First-principles data

Ca1 La1 O4 Sr2 (P2/m) / r2SCAN meta-GGA / permittivity at 633 nm (ε1): 0.14 / permittivity at 633 nm (ε2): 0.52
Pt1 Si2 (Pnnm) / r2SCAN meta-GGA / permittivity at 633 nm (ε1): 14 / permittivity at 633 nm (ε2): 6.7
Ge1 S2 Y3 (Immm) / r2SCAN meta-GGA / permittivity at 633 nm (ε1): 5.6 / permittivity at 633 nm (ε2): 7.2
Ir2 Ta1 W1 (P4/mmm) / r2SCAN meta-GGA / permittivity at 633 nm (ε1): 11 / permittivity at 633 nm (ε2): 22
Al2 Mn1 Ru3 (Cmmm) / r2SCAN meta-GGA / permittivity at 633 nm (ε1): 0.06 / permittivity at 633 nm (ε2): 16
Ga3 Ni1 Rh4 (R3̄m) / r2SCAN meta-GGA / permittivity at 633 nm (ε1): 2.8 / permittivity at 633 nm (ε2): 23
Al1 V6 W1 (Pm3̄) / r2SCAN meta-GGA / permittivity at 633 nm (ε1): -7.9 / permittivity at 633 nm (ε2): 27
Mn4 Mo1 Zn1 (F4̄3m) / r2SCAN meta-GGA / permittivity at 633 nm (ε1): -1.8 / permittivity at 633 nm (ε2): 38
Nb3Ru4Zn (P4/mmm) / r2SCAN meta-GGA / permittivity at 633 nm (ε1): 17 / permittivity at 633 nm (ε2): 33
La5ZnGa4 (P4/mmm) / r2SCAN meta-GGA / permittivity at 633 nm (ε1): -2.5 / permittivity at 633 nm (ε2): 24
Mg1 Pt2 (Pnma) / r2SCAN meta-GGA / permittivity at 633 nm (ε1): -12 / permittivity at 633 nm (ε2): 25
Nb2 Ni1 S2 Se4 (C2/m) / r2SCAN+rVV10 / permittivity at 633 nm (ε1): 11 / permittivity at 633 nm (ε2): 10
V3Co3Ga2 (Pn-3m) / r2SCAN meta-GGA / permittivity at 633 nm (ε1): 13 / permittivity at 633 nm (ε2): 45
At1 Pb2 Sb1 (R3̄m) / r2SCAN+rVV10 / permittivity at 633 nm (ε1): 12 / permittivity at 633 nm (ε2): 42
Hf1 Nb1 Ru2 (P4/mmm) / r2SCAN meta-GGA / permittivity at 633 nm (ε1): 13 / permittivity at 633 nm (ε2): 23
ScNb4S8 (P63/mmc) / r2SCAN meta-GGA / permittivity at 633 nm (ε1): 13 / permittivity at 633 nm (ε2): 9.7
Pt2 Sc3 Zr1 (Pmc2₁) / r2SCAN meta-GGA / permittivity at 633 nm (ε1): 2.0 / permittivity at 633 nm (ε2): 19
Te4 Y1 Zr1 (P2/m) / r2SCAN+rVV10 / permittivity at 633 nm (ε1): 4.8 / permittivity at 633 nm (ε2): 12
Ti3 Zn5 (I4/mmm) / r2SCAN meta-GGA / permittivity at 633 nm (ε1): 0.39 / permittivity at 633 nm (ε2): 22
Ag1 Al3 Ge2 Y3 (P6̄2m) / r2SCAN meta-GGA / permittivity at 633 nm (ε1): 0.30 / permittivity at 633 nm (ε2): 21
Ga5 Ge1 Sr2 (Cmcm) / r2SCAN meta-GGA / permittivity at 633 nm (ε1): 4.1 / permittivity at 633 nm (ε2): 27
MgPdCu2 (P4/mmm) / r2SCAN meta-GGA / permittivity at 633 nm (ε1): -14 / permittivity at 633 nm (ε2): 13
Ni1 Pd1 V2 (P4/mmm) / r2SCAN meta-GGA / permittivity at 633 nm (ε1): 1.4 / permittivity at 633 nm (ε2): 28
La8CSe4S3 (R-3m) / r2SCAN+rVV10 / permittivity at 633 nm (ε1): -0.39 / permittivity at 633 nm (ε2): 3.1
Ba2SnBiP (P21/m) / r2SCAN+rVV10 / permittivity at 633 nm (ε1): 12 / permittivity at 633 nm (ε2): 9.6
Ca2Fe2Co3C4 (Fmmm) / r2SCAN meta-GGA / permittivity at 633 nm (ε1): 4.1 / permittivity at 633 nm (ε2): 22
Sc1 Se3 Zr1 (C2/m) / r2SCAN meta-GGA / permittivity at 633 nm (ε1): 7.2 / permittivity at 633 nm (ε2): 2.6
Co1 Fe2 V1 (P4/mmm) / r2SCAN meta-GGA / permittivity at 633 nm (ε1): 9.3 / permittivity at 633 nm (ε2): 24
Au1 Pd6 Zn1 (C2/m) / r2SCAN meta-GGA / permittivity at 633 nm (ε1): -11 / permittivity at 633 nm (ε2): 20
Zr2Nb (C2/m) / r2SCAN meta-GGA / permittivity at 633 nm (ε1): -4.3 / permittivity at 633 nm (ε2): 17
Ni1 P1 Ti1 (P6̄2m) / r2SCAN meta-GGA / permittivity at 633 nm (ε1): 8.6 / permittivity at 633 nm (ε2): 16
Sr3CaY3Te8 (R-3m) / r2SCAN+rVV10 / permittivity at 633 nm (ε1): 6.9 / permittivity at 633 nm (ε2): 0.42